| Crystal | Case | Theory | Remark | Binding energy of the solute–V_W pair at neighbouring sites (positive = bound) [eV] | Activation barrier for a jump into an adjacent vacant W site [eV] | Vacancy-hop activation energy relative to W self-diffusion (migration barrier difference minus binding energy) [eV] |
|---|---|---|---|---|---|---|
| amorphous Ta<sub>40</sub>W<sub>35</sub>Si<sub>25</sub> with one W atom replaced by Ti | mean over sites | RPBE on r2SCAN geometries | not checked against measurements; a learned potential made the glass; only 1 site gave a value; sites were chosen for an easy hop of the host's atom | -0.13 | 1.94 | -0.52 |